Computed values

Q: What does WC give for CuCdGaS<sub>3</sub> [Cm] (biaxially strained by +3% in the (001) plane) (remark: doubtful: the gap is so narrow that the bands may be crossed or inverted)?
A: The calculated lowest direct bandgap is 0.108 eV.

Q: What does HISS+SOC give for In<sub>2</sub>Al<sub>2</sub>N<sub>3</sub>P [Cm]?
A: The calculated lowest direct bandgap is 1.172 eV.